With PET-OMat-S (machine-learned potential), we obtain for CuLaSi [P63/mmc] (uniaxial strain ε = -4.5% along [11-20]) a wavenumber of the lowest-lying optical phonon at the Brillouin zone centre (negative if imaginary) of 73.49 cm-1.

With HSE12, we obtain for V3W5 [Im-3m] a wavenumber of the lowest-lying optical phonon at the Brillouin zone centre (negative if imaginary) of 156.3 cm-1.

Calculations on C3HfTi2 [Immm] with PET-OMat-S (machine-learned potential) yield a wavenumber of the lowest-lying optical phonon at the Brillouin zone centre (negative if imaginary) of 199.5 cm-1.

With PET-OMAD-S (machine-learned potential), we obtain for HgNa2S4Si [I-42m] (uniaxial strain ε = -3% along [110]) a wavenumber of the lowest-lying optical phonon at the Brillouin zone centre (negative if imaginary) of 32.32 cm-1.

With DFT (r2SCAN), we obtain for Ga3InN4 [R3m] a wavenumber of the lowest-lying optical phonon at the Brillouin zone centre (negative if imaginary) of 76.21 cm-1.

Calculations on InAl3As2Sb2 [R3m] (at 6 GPa) with hybrid DFT (HSE06) yield a wavenumber of the lowest-lying optical phonon at the Brillouin zone centre (negative if imaginary) of 38.80 cm-1.

With DFT (PBEsol), we obtain for Al2BaSe2Te2 [Cccm] (uniaxial strain ε = +1% along [100]) a wavenumber of the lowest-lying optical phonon at the Brillouin zone centre (negative if imaginary) of 27.70 cm-1, an average ε∞ of 6.349 and a directionally averaged long-wavelength refractive index of 2.520.

Calculations on ordered ZnS0.5Te0.5 [P3m1] (biaxially strained by -1.2% in the (11-20) plane) with Stillinger-Weber (force field) yield a wavenumber of the lowest-lying optical phonon at the Brillouin zone centre (negative if imaginary) of 35.89 cm-1.

Calculations on CdCl3Fr [Pm-3m] with DFT (PBEsol) yield a wavenumber of the lowest-lying optical phonon at the Brillouin zone centre (negative if imaginary) of 45.78 cm-1, an average ε∞ of 3.695, a directionally averaged long-wavelength refractive index of 1.922 and a double refraction (ne − no) of 0.000.

Calculations on AlB2N3 [Imm2] (under 8 GPa) with DFT (r2SCAN) yield a wavenumber of the lowest-lying optical phonon at the Brillouin zone centre (negative if imaginary) of 367.3 cm-1, a Tr(κL)/3 at 300 K of 178.1 W/m-K and a directionally averaged lattice thermal conductivity at 300 K without isotope scattering of 190.3 W/m-K.

Calculations on Sr2SiO4 (strontium orthosilicate) [Fddd] with PET-MAD-S 1.6 (machine-learned potential) yield a wavenumber of the lowest-lying optical phonon at the Brillouin zone centre (negative if imaginary) of 66.96 cm-1, a Tr(κL)/3 at 300 K of 4.610 W/m-K and a directionally averaged lattice thermal conductivity at 300 K without isotope scattering of 4.635 W/m-K.

Calculations on RhSbV [F-43m] (under 2.5 GPa) with MACE-MPA-0 (machine-learned potential) yield a wavenumber of the lowest-lying optical phonon at the Brillouin zone centre (negative if imaginary) of 151.8 cm-1.

With DFT (r2SCAN), we obtain for KCdSb [P63/mmc] a wavenumber of the lowest-lying optical phonon at the Brillouin zone centre (negative if imaginary) of 33.52 cm-1.

With PET-OMAD-S (machine-learned potential), we obtain for HNZn2 [R-3m] a wavenumber of the lowest-lying optical phonon at the Brillouin zone centre (negative if imaginary) of -391.7 cm-1.

With hybrid DFT (HSE06), we obtain for GaO6SbTe [P312] a wavenumber of the lowest-lying optical phonon at the Brillouin zone centre (negative if imaginary) of 41.06 cm-1.

Calculations on ordered Ta0.5Nb0.5Mo2 [P-3m1] with DFT (PBEsol) yield a wavenumber of the lowest-lying optical phonon at the Brillouin zone centre (negative if imaginary) of 160.6 cm-1, a phonon-limited in-plane resistivity ρab at 300 K of 4.489 μΩ cm, a phonon-limited electrical resistivity ρc at 300 K of 4.569 μΩ cm, an electron-phonon mass enhancement parameter λ of 0.262 and an electronic mean free path at T = 300 K of 17.35 nm.